Simulation summary

LaRh3 (R-3m, #166), r2SCAN-optimized geometry by r²SCAN + Boltzmann transport with a constant relaxation time (remark: this method missed its lab check on Hall coefficients for a constant mean free path) → ordinary RH at 295 K (H ∥ a, low-field limit, negative if electron-like) 1.11 ×10⁻¹⁰ m³/C, 295 K low-field ordinary Hall coefficient (B along c, electrons negative, holes positive) 1.64 ×10⁻¹⁰ m³/C, orientationally averaged weak-field ordinary Hall coefficient at 295 K 1.29 ×10⁻¹⁰ m³/C
the aqueous equilibrium [SbF2(OH)2]⁻ + HF ⇌ [SbF3(OH)]⁻ + H2O by r²SCAN-D4/SMD//B3LYP-D4 with no outer waters (remark: not checked against measurements, and ωB97M-V/SMD's mean absolute error on binding constants is 8.1 log units) → log10 equilibrium constant (25 °C) 7.6
free-standing (111) slab of polar orthorhombic (Pca21) ZrO2 with 8 cation layers, polarization along c, 1 OH⁻ adsorbed on the positive surface and 1 H⁺ on the negative surface per 46 Å² cell by r²SCAN+rVV10 (remark: not checked against measurements; sensitive to the arrangement of H) → vacuum level on the side the polarization points toward minus that on the opposite side 0.54 eV, IP − IP_bare (each from the bulk valence band edge and averaged over both faces) -0.76 eV
gaseous NbO(OtBu)3 by PBE0-D3(BJ) → molecular dipole moment 0.47 D, HOMO level -7.82 eV, theoretical ΔE_HOMO-LUMO 7.54 eV, ZPE 998.4 kJ/mol, standard molar entropy S°_m(298 K) 660 J/(mol K), harmonic vibrational frequency of the most intense IR band 1009 cm^-1
clean (100) surface of silicon with p(2×2) ordering of buckled dimers, Cl atom (bonded to Si of the surface; one of 3 alike) of reacted NbCl5 (split into Cl2Nb (on Si) and 3 × Cl (on Si)), adsorption density 0.85 nm⁻² by r²SCAN ΔSCF on r²SCAN+rVV10 geometries (remark: its lab check passed, but had no case like this; other products may be lower) → Cl 2p3/2 core ionization energy (relative to the vacuum level of the surface with no adsorbate, calibrated using one experimental peak) 203.91 eV
amorphous SiO2 on β-Ga2O3(001), mean line of the regular Ga atoms inside the β-Ga2O3 in a stack by r²SCAN ΔSCF on HSE06 geometries (remark: one small model of the interface) → difference of the Ga 2p binding energy from that of gaseous GaCl3 (the solid's counted from the valence band maximum of β-Ga2O3, and the gas's from the vacuum level) -10.80 eV
substitutional Ta at the Ir site 3.5 Å below the Si-terminated IrSi(011) surface, indexed with b < a < c by RPBE on rescaled rev-vdW-DF2 geometries (remark: the same calculation in rev-vdW-DF2 missed its lab check on pure metals) → substitutional formation energy E_form (Ta supplied by solid tantalum, Ir removed to solid iridium) 0.75 eV
a-InGaZnO4 at a low density of 5.53 g/cm³, Ga atom (neighbours O at 1.83, 1.93, 2.10 and 2.13 Å; H at 1.63 Å; nearest metal Zn at 2.79 Å; 1.63 Å from the defect) at an O vacancy holding two H (charge 0; as two H on metals; the missing O was bonded to 2 In, 1 Ga and 1 Zn; nearest metals Ga at 1.7 Å, Zn at 2.1 Å, In at 2.5 Å, In at 2.8 Å and Ga at 2.9 Å) by LAK on r²SCAN geometries (remark: such values missed their lab check; a learned potential made the glass) → ⁷¹Ga QCC (C_Q) 24.7 MHz, EFG asymmetry parameter η 0.35
a-InGaZnO (In:Ga:Zn = 2:2:1), In atom (bonded to 6 O; to 5 O without the defect; 3.84 Å from the defect) at interstitial H (charge +1; as a hydroxyl; nearest metals Zn at 2.4 Å, Zn at 2.6 Å, In at 2.7 Å, In at 2.7 Å and In at 2.8 Å) by HSE06 on r²SCAN geometries (remark: such values missed their lab check, which had only other elements; a learned potential made the glass) → ¹¹⁵In quadrupolar coupling constant C_Q -286 MHz
substitutional Ga on the N site (Ga_N) in freestanding monolayer h-BN by rev-vdW-DF2 (remark: depends on the cell's size; not checked against measurements) → formation energy when neutral (from solid Ga and N2 gas) 8.32 eV
a shorted capacitor of wurtzite Al0.67Sc0.33N (0001) between Pt(111) electrodes, 8 cation planes thick, ordered alloy with zigzag chains of the rarer cation, fcc Pt strained to fit the film, single domain, with 1 N added for each outermost cation at its top interface, polarized toward the top interface by TASK on r²SCAN+rVV10 geometries (remark: the same calculation in HSE06 missed its lab check) → n-type SBH (polarization away from the interface) 2.24 eV, electron barrier height for polarization directed toward the interface 2.20 eV, hole barrier height for polarization directed away from the interface 1.64 eV, p-type SBH (polarization into the interface) 1.68 eV
WSi2, surface step with line direction [001] on the (110) plane, C11b structure, unreconstructed, one layer high, from the vicinal (210) surface with terraces 6.8 Å wide by GGA-PBEsol → reduction in step energy per period due to relaxation 127 meV, total coordination deficit per step period relative to the terraces (r_cut = 3.13 Å) 6, translational period parallel to the ledge 7.82 Å, step height h 2.27 Å
a-InGaZnO (In:Ga:Zn = 4:2:3), O atom (neighbours Ga at 1.84 Å (which has 4 O), Ga at 1.86 Å (4 O), Ga at 1.94 Å (5 O)), pristine, quenched model 4 by HSE06 ΔSCF on r²SCAN geometries (remark: not checked against measurements; a learned potential made the glass) → XPS chemical shift ΔEb of the O 1s level relative to its mean in the defect-free film 0.69 eV
hydroxylated (0001) surface of α-Al2O3 with a bridging OH density of 15.3 nm⁻², Cl atom (in Cl4Ta; bonded to Ta; accepting an H bond from O; one of 4 alike) of the adsorbed product of the step O-H* + TaCl5 → O-TaCl4* + HCl, adsorption density 0.73 nm⁻² by r²SCAN ΔSCF on r²SCAN+rVV10 geometries (remark: its lab check passed, but had no case like this; the product may have lower forms) → Cl 2p3/2 core ionization energy (relative to the vacuum level of the surface with no adsorbate, calibrated using one experimental peak) 202.44 eV
hydrogenated amorphous silicon nitride (SiN:H) with 20% H (modelled as Si44N62H26), reaction Si-H + H2S → Si-SH + H2 of one molecule with one Si-H bond, at one 1.47 Å bond picked as typical, with the attacked Si bonded to 1 H and 3 N, and the leaving H to 1 Si by PBE0-D3(BJ) on r²SCAN+rVV10 geometries (remark: the glass is a bond-switching model) → theoretical Eg(Γ) before the molecule arrives 5.71 eV, theoretical Eg (supercell, Γ, pre-reaction complex) 5.75 eV, theoretical zone-centre energy gap of the cell at the product geometry 5.77 eV
the aqueous cleavage of the Ge-O bond of Ge(OH)3-OH by HF2⁻, 3 further explicit waters, etchant at 1 mol/L, associative path by ωB97M-V/SMD//B3LYP-D4 (remark: this method missed its lab check; the change with temperature is unreliable) → Gibbs free energy barrier at 80 °C (largest rise from the reactants or any preceding minimum) 36.7 kJ/mol, decadic logarithm of the Eyring–Polanyi rate per bond in s⁻¹ at 80 °C with etchant at 1 mol dm⁻³ 7.4
4H-SiC (P6_3mc, #186), point defect O_C, polytype 4H, h site of the C sublattice, defect charge +1, spin moment 1 μB, 1×10²⁰ defects per cm³, excluding scattering by free carriers by PBEsol (partly with r²SCAN force constants) + T-matrix and Boltzmann transport (remark: the same calculation in r2SCAN missed its lab check on dopants that give free carriers; the defect's scattering is probably a little low; leaves out scattering by the defect's spin or reorientation; from a small supercell, whose images affect the defect strongly) → mode-averaged phonon-defect scattering rate at ν = 2 THz 0.54 ns⁻¹, mode-averaged phonon-defect scattering rate at ν = 3 THz 3.9 ns⁻¹, mode-averaged phonon-defect scattering rate at ν = 4 THz 23 ns⁻¹, mode-averaged phonon-defect scattering rate at ν = 6 THz 140 ns⁻¹, mode-averaged phonon-defect scattering rate at ν = 8 THz 110 ns⁻¹, mode-averaged phonon-defect scattering rate at ν = 12 THz 97 ns⁻¹
gaseous Rh(acac)(cod)⁻, doublet, anion of: (acetylacetonato)(1,5-cyclooctadiene)rhodium by ωB97X-D3(BJ) (remark: the ion is at best metastable) → net atomic charge of rhodium in the Hirshfeld scheme 0.32 e, net Hirshfeld charge on the acetylacetonato ligand -0.57 e, Hirshfeld charge on the 1,5-cyclooctadiene ligand -0.75 e, Hirshfeld spin population ρ_spin(Rh) 0.64, Hirshfeld spin population on the acetylacetonato ligand 0.07, Hirshfeld spin population on the 1,5-cyclooctadiene ligand 0.29
loss of Cl⁻ from YCl3 on gas-phase electron attachment to leave neutral YCl2 by ωB97M-V//ωB97X-D3(BJ) (remark: not checked against measurements) → thermochemical threshold at 0 K 1.76 eV
amorphous indium zinc oxide (In:Zn = 1:2 in atomic ratio) with interstitial hydrogen, 156-atom cell, configuration 5 by HSE (remark: a learned potential made the glass; not checked against measurements; the RPA puts such levels lower in energy; the trap may ionise in a larger cell) → Ec − E(+1/-1), lowest-energy site for each charge state -0.79 eV
wurtzite AlN with Gd on 8.33% of the cation sites, (0001) film at +2% biaxial strain, one quasi-random Al44Gd4N48 cell by LDA (remark: not checked against measurements) → stiffened longitudinal acoustic velocity along c 9.09 km s⁻¹
hydroxylated α-cristobalite SiO2(101) with 4.9 single silanols per nm², reaction O-H* + BBr3 → O-BBr2* + HBr (first ligand exchange), 1.63 nm² supercell by transition-state theory on RPBE//r²SCAN+rVV10 (remark: r2SCAN+rVV10 missed its lab check on barriers) → decadic logarithm of the rate per available site in 1/s, from the gas phase over the barrier, at 1 Torr and 200 °C -7.1, decadic logarithm of the rate per available site in 1/s, from the gas phase over the barrier, at 1 Torr and 300 °C -5.9, decadic logarithm of the rate per available site in 1/s, from the gas phase over the barrier, at 1 Torr and 400 °C -5.0
the fourth transition state in the aqueous cleavage of the Si-N bond of Si(NH2)3-NHSiH3 (a cluster model of silicon nitride) by HF with HCl, 3 further explicit waters, etchant at 1 mol/L, its parts already together, associative path; at this point: H transfer by ωB97M-V/SMD//B3LYP-D4 → Si-N Wiberg bond order (bond to the leaving group) 0.54, net atomic charge of the silicon centre from intrinsic atomic orbitals 1.78 e, IAO charge on the leaving N -1.02 e
Cu (Fm-3m, #225), exchange of a solute Ni atom with a neighboring Cu vacancy, d = 2.53 Å, Δ(x, y, z) = (0, 0.5, 0.5) in fractional coordinates by RPBE (remark: not checked against measurements) → migration barrier 0.89 eV
the gas-phase reaction Bi(NH2)3 → Bi(NH2)2 + NH2 by a collision-limit estimate on r²SCAN-D4//PBE0-D3(BJ) (remark: not checked against measurements) → log10(k∞,max/s⁻¹) at 200 °C -7.0, log10(k∞,max/s⁻¹) at 300 °C -2.5, log10(k∞,max/s⁻¹) at 400 °C 0.5
Ti5Si3 (P6_3/mcm, #193), (10-11) facet, outer planes as cut: Ti2/Si/Ti/TiSi at depths of 0.0/0.6/0.7/1.0 Å by rev-vdW-DF2 (remark: not checked against measurements) → work function Φ 3.8 eV [expt.: Ti5Si3 (P63/mcm): work function = 3.71 eV]
a-InGaZnO (In:Ga:Zn = 3:1:2), O atom (bonded to 2 In and 2 Zn; 3.29 Å from the defect) at interstitial H (charge -1; as a hydroxyl; nearest metals Zn at 2.4 Å, Zn at 2.4 Å, Zn at 2.6 Å, In at 2.6 Å and In at 2.7 Å) by LAK on r²SCAN geometries (remark: such values missed their lab check; a learned potential made the glass; it may ionize in a larger cell; metals trap two of the electrons, and in HSE06 such forms are almost never as stable as charge +1) → ¹⁷O quadrupole coupling C_Q (eQV_zz/h) 3.08 MHz
rock salt AlN with Yb on 8.33% of the cation sites, stress-free, one quasi-random Al44Yb4N48 cell by r²SCAN (remark: the same calculation in r2SCAN+rVV10 missed its lab check) → energy referenced to the wurtzite polymorph 357.6 meV per formula unit
monoclinic (P21/c) HfO2 with Ti on 6.25% of the cation sites, clamped to the polar phase's (111) plane at -1% biaxial strain, in its own lowest orientation, one quasi-random Hf30Ti2O64 cell by r²SCAN+rVV10 (remark: not checked against measurements; the monoclinic phase is strongly distorted) → min(apc, bpc, cpc) 5.017 Å, intermediate pseudocubic lattice constant 5.135 Å, largest pseudocubic lattice parameter 5.353 Å
WF6 on hydroxylated bixbyite In2O3(111) with 3.4 bridging OH per nm², non-dissociative adsorption, θ = 0.56 nm⁻² by r²SCAN+rVV10 (remark: at best metastable, as a reacted form is lower in r2SCAN+rVV10; a bond of the surface opens) → deformation energy of the surface 2.01 eV, energy cost of distorting the adsorbate from its free geometry to its adsorbed geometry 3.75 eV, interaction term of the adsorption energy, with adsorbate and surface in their deformed geometries -7.84 eV, dispersion component of the adsorption energy from the nonlocal correlation functional -0.45 eV
wurtzite GaN (P63mc), vacancy of Ga next to a vacancy of N, charge 0, atom: N with 3 Ga at 1.85 to 1.86 Å, 2.1 Å from the defect by r²SCAN → net Bader charge on N in the ground state -1.57 e, change in N Bader charge relative to the perfect crystal 0.04 e
reaction Ir(CH2CHCHCH2)Cp(g) + 47/2 O3(g) → Ir(s) + 9 CO2(g) + 47/2 O2(g) + 11/2 H2O(g) by RPBE//rev-vdW-DF2 (remark: this method missed its lab check, putting depositions too far uphill) → electronic energy of reaction -84.31 eV, free energy of reaction, ΔGr, at 200 °C and a partial pressure of 1 bar for each gas -93.16 eV, free energy of reaction, ΔGr, at 300 °C and a partial pressure of 1 bar for each gas -95.11 eV, free energy of reaction, ΔGr, at 400 °C and a partial pressure of 1 bar for each gas -97.00 eV